First-principles data

Ru2PtAl3 (No. 65)
functional: MACE-MPA-0 (machine-learned potential)
lowest optical phonon frequency at Γ (imaginary shown as negative): 113.5 1/cm

HfPo (No. 194)
functional: r2SCAN
enthalpy of formation: -0.17 eV atom⁻¹